Simulation summary

Within r2SCAN+rVV10, a neutral Mo vacancy (site 1 of 2) in Nb2Mo2Se5Te3 (space group Pm) (24-atom cell) (remark: doubtful: the average over energy may be far from the value at the Fermi level itself, and can even change the other way) is found to have an electronic density of states near the Fermi level (within about 0.4 eV) of 0.621 states/eV per atom.

Within MACE-MPA-0 (machine-learned potential), BaAl$_2$TiO$_6$ (space group R-3) is found to have a mean atomic volume of 14.0 Å³/atom.

Within LAK, ScInAl$_2$O$_6$ (space group R3) is found to have a formation energy of -3.08 eV/atom.

Within vdW-DF-cx, a Ruddlesden-Popper Ba$_2$SnO$_4$(001) slab (film 6.6 angstroms in thickness) is found to have an electron affinity χ of 0.84 eV.

a fcc Fe(110) slab (film 4.9 angstroms in thickness) was studied in DFT (PBE), where its surface energy per unit area equals 2.28 J/m². Measurements on Fe (γ, Fm-3m) find a mean surface energy of 2.15 J/m² (high temperature, printed temperature unit doubtful).

Within r2SCAN meta-GGA, RbAgF$_3$ (space group Pm-3m) is found to have an electronic density of states near the Fermi level (within about 0.4 eV) of 0.279 states/eV per atom.

Within DFT (PBE), wurtzite GaSb (space group P6$_3$mc) is found to have a lattice parameter along the a axis of 4.377 angstrom, a cell length c of 7.208 angstrom, a crystallographic density D$_x$ of 5.317 g/cm³, a nearest-neighbor distance averaged over all atoms of 2.686 angstrom and a mean separation ⟨d⟩ between gallium and its 4 closest neighbors of 2.688 angstrom. Measurements on GaSb (zincblende, F-43m) find a density of 5.614 g/cm³.

Within DFT (PBEsol), the (010) surface of Ge4Si3C (space group Cm) (3.8 Å film) is found to have a nearest-neighbor distance averaged over all atoms of 2.102 angstrom, a separation of the film's two opposite outermost atomic planes of 3.810 angstrom and a shortest interatomic contact of 1.819 angstrom.

Within HSE06@PBE, Li$_2$HfF$_6$ (space group P-31m) is found to have a computed widest DOS gap near the Fermi level E$_F$ of 10.09 eV and a computed highest occupied to lowest unoccupied eigenvalue gap of 10.09 eV.

MgZnCl4 (space group C2/m) was studied in PBE+D3(BJ), where its average electron effective mass equals 0.47 m0.

MoAl5 (space group P6322) was studied in DFT (PBEsol), where its electronic density of states near the Fermi level (within about 0.4 eV) equals 0.199 states/eV per atom.

Within DFT-LDA, SnSi$_4$C$_3$Ge$_2$ (space group I-4m2) is found to have an electronic density of states near the Fermi level (within about 0.2 eV) of 0.143 states/eV per atom.

Bismuth substituting for tungsten (BiW) (site 1 of 2) in a sheet of W$_2$MoS$_6$ (doped with 16.7% bismuth) was studied in r2SCAN meta-GGA (remark: doubtful: the moment doesn't fit the electron count, so bands are partly filled on this k-mesh), where its total spin magnetic moment of the cell equals 0.778 Bohr magnetons and its maximum atom-resolved spin moment equals 0.190 Bohr magnetons.

The (0001) surface of beta-MoSi2 (space group P6222) (11.0 Å film) was studied in DFT (PBEsol), where its surface energy per unit area equals 2.27 J/m².

Within DFT (PBE), the (100) surface of ThCr2Si2-type BaPd2As2 (space group I4/mmm) (8.9 Å film) is found to have an electronic density of states near the Fermi level (within about 0.2 eV) of 0.388 states/eV per atom.

Within DFT (PBE), neutral lithium at an interstitial site (Li$_{i}$) in ordered Ga$_{0.5}$Al$_{0.5}$Sb (space group Pm) (24-atom host supercell, chemical potentials taken from the elemental phases) (remark: doubtful: it includes the strain energy of another functional's geometry) is found to have an E$_{form}$ of 0.12 eV.

The neutral fluorine self-interstitial (F$_{i}$) in alpha-GaF$_3$ (periodic cell with 32 atoms) was studied in WC, where its total spin magnetic moment of the cell equals 1 Bohr magnetons and its maximum atom-resolved spin moment equals 0.667 Bohr magnetons.

a Li$_2$CaSi(110) slab (space group P4/mmm) (film 5.0 angstroms in thickness) was studied in PW91, where its computed band gap equals 0.00 eV.

Within rSCAN, MgGeCSe (space group Pmm2) (remark: doubtful) is found to have a hole effective mass (harmonic mean over directions) of 0.591 m0.

a LaSb$_2$(110) slab (space group Cmce) (film 8.9 angstroms in thickness) was studied in WC (remark: doubtful: it includes the strain energy of another functional's geometry), where its surface energy per unit area equals 0.99 J/m².

a NaMnP(100) slab (space group P4/nmm) (film 3.8 angstroms in thickness) was studied in DFT (PBE), where its computed band gap equals 0.00 eV.

Be2Zn3SeSTe3 (space group Pm) was studied in GLLB-SC, where its average electron effective mass equals 0.18 m0.

A (111)-oriented slab of Zr$_3$Al (thickness ≈ 8 Å, Tl substituted for the outermost Al) was studied in PBE+rVV10L, where its work function Φ equals 4.18 eV.

A neutral missing oxygen atom (VO) (site 4 of 6) in Hf$_2$ZrMoO$_8$ (space group Amm2) (periodic cell with 24 atoms) was studied in DFT (PBE), where its mean outward displacement of first-shell atoms from the defect site equals -0.126 angstrom and its maximum change in position of a host atom equals 0.873 angstrom.